Formula; Space group; Case; Method; Remark; Result
CoSi2; Fm-3m; free-standing 0.75 nm thick (110) film, 4 atomic layers, with 5 H atoms/nm² adsorbed in an ordered layer on the top face; RPBE on rescaled r2SCAN geometries; this method missed its lab check on elements' work functions; average work function of the top and bottom surfaces 4.82 eV
free pair of neutral hydrogen and aluminum atoms; -; lowest-energy state found, classical scattering from the repulsive branch, as a function of c.m. collision energy; scalar-relativistic LDA; not checked against measurements; "momentum-transfer cross section at 100 eV 0.636 Å²; momentum-transfer cross section at 300 eV 0.225 Å²; momentum-transfer cross section at 1000 eV 0.0631 Å²"
AlN; F-43m; Y on Al's site at the intrinsic stacking fault on (111), charge 0; HSE06 on r2SCAN geometries (VASP); not checked against measurements; "E_seg at the site nearest the fault plane, negative for binding -0.064 eV; ΔE_seg (most favorable site near the fault, negative = segregation favored) -0.143 eV"
Si(100)-(2×1), with one Cl on each dimer atom; -; "surface Si atom (bonded to Cl and 2 Si, and to O of the adsorbate; 1.9 Å below the adsorbate-free surface's top heavy atom; one of 2 alike) beside reacted H2O2 (split into H2O (with no bond to the surface) and O (on Si)), coverage 0.85 per nm²"; r2SCAN on r2SCAN+rVV10 geometries; other products may be lower; "Bader effective charge of silicon in the ground state 1.62 e; Si Bader charge (core-hole state, incl. hole charge) 0.69 e; range (max − min) of Si 2p3/2 shifts over like atoms in the initial-state approximation 0.09 eV"
cleavage of the Ge–Ge bond in the Ge cluster model Ge(OH)3-GeH3 by aqueous OH⁻; -; 3 additional explicit water molecules, 1 M etchant, associative mechanism; LC-ωPBE-D3(BJ)/SMD//B3LYP-D4; this method missed its lab check; ΔG of the product complex vs. separated reactants (25 °C) 0.4 kJ mol⁻¹
SiMe2(NMe2)2 adsorbed on bare Ni(111); -; coverage 1.20 × 10¹⁴ cm⁻², molecular state; r2SCAN+rVV10; -; "shortest N_ads–Ni_surf bond distance 2.18 Å; largest Si-N bond length change upon adsorption 0.064 Å; largest C-N bond length change upon adsorption 0.038 Å; largest Si-C bond length change upon adsorption -0.017 Å"
amorphous In-Ga oxide (In:Ga = 1:1); -; O atom (neighbours Ga at 1.80 Å (which has 4 O), In at 2.14 Å (6 O), In at 2.22 Å (6 O)), defect-free, quenched sample 4; HSE06 ΔSCF on r2SCAN geometries; "not checked against measurements; a learned potential made the glass"; O 1s BE shift vs. mean O BE of the defect-free film -0.66 eV
monoclinic (P21/c) HfO2 with Gd on 6.25% of the cation sites, Sc on 6.25% of the cation sites and compensating vacancies on 3.12% of the O sites; -; stress-free, one quasi-random Hf28Gd2Sc2O62 cell; r2SCAN; -; "mean static dielectric constant at fixed strain 17.5; lowest eigenvalue of the clamped static dielectric tensor 15.0; middle eigenvalue of the static dielectric tensor at fixed strain 18.0; greatest principal value of the static relative permittivity tensor at zero strain change 19.5"
the first transition state in the aqueous cleavage of the Ge-O bond of Ge(OH)3-OSi(OH)3 (a cluster model of SiGe's oxide) by HF with H3O⁺; -; "3 further explicit waters, etchant at 1 mol/L, its parts already together, associative path; at this point: Ge-F forms and H transfer"; B3LYP-D4/C-PCM; -; "distance between the central Ge and the leaving O 1.766 Å; magnitude of the imaginary wavenumber 156 cm^-1; bond-forming Ge–F distance 2.405 Å; angle between the incoming and leaving groups at the reaction center 84 deg"
the reaction IrH(CO)4(g) → Ir(s) + 7/4 C(s) + 2 CO2(g) + 1/4 CH4(g); -; -; RPBE//rev-vdW-DF2; this method missed its lab check, putting depositions too far uphill; "reaction energy without zero-point or thermal corrections -2.00 eV; Gibbs free energy of reaction at 200 °C and 1 bar partial pressure of each gas -2.26 eV; Gibbs free energy of reaction at 300 °C and 1 bar partial pressure of each gas -2.33 eV; Gibbs free energy of reaction at 400 °C and 1 bar partial pressure of each gas -2.40 eV"
pristine Mo(110); -; "reaction [C4H9O3P]H* + HfCl4 → [C4H9O3P]HfCl3* + HCl at a full inhibitor layer of butylphosphonic acid (bound by BuPO3H2 → PC4H10O3* + ½ H2; 5.9 per nm²), simulation cell cross-section 1.54 nm²"; rev-vdW-DF2//r2SCAN+rVV10; "not checked against measurements; from a constrained structure, not a true saddle"; "transition-state energy relative to the separated reactants 4.38 eV; barrier height measured from the adsorbed state 4.69 eV"
a free-standing (101) film of 4 cation layers cut from polar orthorhombic (Pca21) HfO2; -; polar axis c, with 1 × (OH⁻ added on the positive face and H⁺ added on the negative face) per 36 Å² cell; r2SCAN+rVV10; not checked against measurements; "polar displacement at the film center normalized to the bulk value (along the bulk polar direction) 128 %; absolute in-plane polar displacement of the cations with respect to the anions at mid-film 0.241 Å; polar cation shift u⊥ w.r.t. anions (film center, toward the + face) 0.278 Å"
the second transition state in the aqueous cleavage of the Si-N bond of Si(OH)3-NH2 (a cluster model of silicon nitride) by OH⁻; -; "1 further explicit water, etchant at 1 mol/L, associative path; at this point: H transfer"; ωB97M-V/SMD//B3LYP-D4; -; "Si–N(leaving group) Wiberg bond index 0.53; charge of the central Si in Knizia's intrinsic atomic orbital scheme 1.83 e; IAO-derived partial atomic charge on the N being displaced -0.91 e"
amorphous In2O3; -; "O atom (bonded to 4 In; 3.25 Å from the defect) at an O vacancy (charge +2; the missing O was bonded to 3 In; nearest metals In at 2.5 Å, In at 2.7 Å, In at 2.8 Å, In at 2.9 Å and In at 3.6 Å)"; r2SCAN; "not checked against measurements; a learned potential made the glass; without the cell's charged background, about 0.2 eV higher per unit of positive charge; with the core hole its sign may differ"; "initial-state O 1s core-level binding energy shift relative to the O average in the defect-free film -0.21 eV; initial-state O 1s core-level binding energy shift relative to the same atom in the defect-free structure 0.03 eV"
hexagonal WC (tungsten carbide); P-6m2, no. 187; isolated [2-1-10] nanowire with a diameter of 1.09 nm, made, 26 atoms per unit cell, composition W13C13; RPBE on rescaled r2SCAN geometries; "functionals differ widely on its moments; its moments gain little, and may vanish with more k-points; another spin state competes"; Fermi-level DOS per atom 0.425 states/(eV atom)
ZnSe (zinc selenide); -; interstitial Cl; DD-RSH-CAM; -; "minimum Cl–Se interatomic distance in charge state +1 2.29 Å; minimum Cl–Zn interatomic distance in charge state -1 2.41 Å"
substitutional Sb at a top-layer Al site of the Al-terminated RuAl(100) surface; -; -; rev-vdW-DF2; this method missed its lab check on pure metals; "substitution energy of Sb for Al (Sb referenced to gas-phase SbH3 minus 3/2 H2, Al to solid Al) -1.38 eV; segregation energy relative to the equivalent site 5.8 Å below the surface (negative if this site is favored) -1.00 eV"
OSiO on tetragonal WSi2(112) with Si termination; -; -; rev-vdW-DF2; "this method missed its lab check; the surface itself rearranges"; formation energy taking H2O(g), SiH4(g) and H2(g) as reference states -2.75 eV
O_ad on free-standing ML 2H-WS2 at 2% tensile biaxial strain; -; -; r2SCAN+rVV10; -; stable charge state at midgap Fermi level 0.00 e
amorphous InGaZnO4 (cooled at 3 K/ps); -; Zn atom (bonded to 4 O at 1.89 to 2.06 Å), defect-free, quenched sample 7; r2SCAN with semicore states; "such values missed their lab check; a learned potential made the glass; the sign means little, as η is near 1"; zinc-67 quadrupolar coupling C_Q -22.2 MHz
gaseous Ti(SH)2⁻; -; doublet, anion of: bis(sulfanyl)titanium; r2SCAN-D4//ωB97X-D3(BJ); a ground state's spin is unsure; electronic energy of the quartet relative to the doublet -0.05 eV
the gas-phase dissociative ionization e⁻ + SnF4(OH2) → SnF3(OH2)⁺ + F + 2 e⁻; -; -; r2SCAN-D4//ωB97X-D3(BJ); not checked against measurements; 0 K thermochemical threshold energy 13.02 eV
CCHCH2CHCCH2CH2CO adsorbate on Ir(111); -; -; rev-vdW-DF2; -; "net Bader charge of the adsorbate -0.78 e; Δφ on adsorption at 1.03 nm² per adsorbate -1.21 eV; highest-frequency harmonic mode of the adsorbate 3029 cm^-1"
amorphous In-Ga-Zn oxide (In:Ga:Zn = 2:2:1); -; "O atom (bonded to 1 In, 1 Ga and 1 Zn; 3.13 Å from the defect) at interstitial H (charge -1; as H on metal; nearest metals Ga at 1.6 Å, In at 2.5 Å, Zn at 3.3 Å, Zn at 3.3 Å and In at 3.3 Å)"; HSE06 on r2SCAN geometries; "such values missed their lab check; a learned potential made the glass; usually not the lowest form at this charge"; ¹⁷O NMR quadrupolar coupling parameter C_Q 4.98 MHz
amorphous Ta50C25N25 with one added Na atom; -; inserted into the largest voids, then relaxed, average over sites; RPBE on r2SCAN geometries; "the same calculation in r2SCAN missed its lab check; a learned potential made the glass; some hops end in hardly any well; the glass settled further at some sites; other atoms move most in some hops; single hops understate the barrier to diffusion"; "min Em (single hop) 1.59 eV; insertion energy at the transition state of the easiest hop, with respect to bulk Na 3.14 eV"
Cu2O(100) with 5.6×10¹⁴ cm⁻² bridging OH (copper native oxide model); -; "reaction [C2H5O]* + HfCl4 → Cl* + [C2H5O]HfCl3 at a full inhibitor layer of ethanol (bound by EtOH + OH* → C2H5O* + H2O; 5.6 per nm²), simulation cell cross-section 1.43 nm²"; rev-vdW-DF2//r2SCAN+rVV10; "not checked against measurements; other bonds change too; the separated products may be too high"; ΔEr for non-interacting reactants going to non-interacting products -0.54 eV
a-Si3N4 with 4.3 NH2/nm² and 4.3 NH/nm²; -; "reaction Hf(NMe2)4 → HfC8H24N4* (in which the surface's N-Si bond parts; Hf(NMe2)4 = tetrakis(dimethylamido)hafnium), simulation cell cross-section 1.16 nm²"; HSE06-D3(BJ)//r2SCAN+rVV10; "r2SCAN+rVV10 missed its lab check on barriers; its edge-sharing tetrahedra may be unusually reactive; one patch of a glass that a learned potential made; the slab has a lower form"; transition-state energy relative to the separated reactants -0.02 eV
normal Si-Si linkage near the interface of Si-lattice-matched strained Si0.75Ge0.25(001) with SiO2; -; 1.4 Å into the Si0.75Ge0.25 from interface 1, at a site bonded to 1 O + 3 Si, Fermi level at the VBM of Si0.75Ge0.25; HISS; "one site in one model; not checked against measurements"; "charge-state +2 formation energy measured from the as-built neutral site 1.55 eV; charge-state 0 formation energy measured from the as-built neutral site 0.10 eV"
SnH3⁻ + I dissociation channel of electron attachment to an isolated SnH3I molecule; -; -; PBE0-D3(BJ)//ωB97X-D3(BJ); not checked against measurements; 0 K thermochemical threshold energy 0.95 eV
cubic Cu; Fm-3m, no. 225; interstitial-substitutional O-P pair (P on the Cu site), supercell of 108 sites, pair distance 3.98 Å, 1 shared host neighbour, O with 6 neighbouring Cu; r2SCAN; -; "change in relaxation volume upon pair formation -0.4 Å3; largest displacement among the host lattice atoms 0.24 Å; Bader charge on O -1.14 e; minimum O-Cu distance 1.96 Å; Bader charge on P -0.56 e; minimum P-Cu distance 2.38 Å"
otherwise H-terminated Ge(001)-(2×1); -; "reaction PH3(g) → PH2* + H* (dissociative adsorption; PH2 goes to the Ge atom and H to the Sn atom) at the two atoms of one dimer (bare Ge and bare Sn), periodic surface cell, 2.56 nm²"; HSE06-D3(BJ)//r2SCAN+rVV10; not checked against measurements; "adsorption energy before reaction, E(adsorbed) − E(separated) -1.12 eV; reaction energy with the separated reactants as the zero of energy, to the product -1.43 eV"
Ni adatom on the Ni/Si-terminated (110) surface of Cu3Au-type Ni3Si; -; ideal surface with the energetically preferred termination; PBEsol; the same calculation in r2SCAN missed its lab check on pure metals' adatoms; "diffusion barrier Em along [001] 1.19 eV; Q∥ (E_f + Em) for diffusion parallel to [001], stoichiometric crystal at 300 °C 1.67 eV; activation energy for migration across [001] 1.15 eV; diffusion activation energy Q = E_f + Em across [001], stoichiometric crystal at 300 °C 1.62 eV"